Task: estimate the PET-MAD-S 1.6 (machine-learned potential) result for CuPdHf₂ in P4/mmm, No. 123.
Answer: incompressibility 136 GPa

Q: What does rVV10 give for NbTi2Sn2S10 in C2/m?
A: The cell volume per atom is 22 Å³/atom.

Task: estimate the PBEsol result for neutral palladium on the chlorine site in a sheet of PdCl₂ (36 atoms/cell) (remark: doubtful).
Answer: electron affinity 5.7 eV

Q: What does rev-vdW-DF2 give for cadmium substituting for gold (next to 4 Au, 6 Pd and 2 Sc) in Au₅Pd₅Sc₂ in C2/m, No. 12 (1 out of 15)?
A: The density of electronic states g(E) within roughly 0.4 eV on either side of the Fermi level is 0.332 states/eV per atom.

Task: estimate the HLE17 result for YScGa6Al4N12 in C2.
Answer: hole effective mass (harmonic mean over directions) 2.286 mₑ

Q: What does r2SCAN+SOC give for the (10-10) surface of Cu₆TaTi₂ in P6/mmm, No. 191 (12.6-Å-thick slab)?
A: The WF is 4.7 eV.

Q: What does HSE06 give for the (110) surface of Al₂Co₃Si in P4/mmm, No. 123 (3.9-Å-thick slab) (remark: doubtful: the result may owe much to the strain of another method's geometry)?
A: The WF is 4.4 eV.

Task: estimate the LDA result for chlorine substituting for sulfur (site 2 of 3) in ordered Mg₀.₄Cd₀.₆S₀.₆Se₀.₄ in Imm2, No. 44 (1 out of 9).
Answer: calculated widest DOS gap near the Fermi level EF 0.859 eV and calculated E_LUMO − E_HOMO 0.000 eV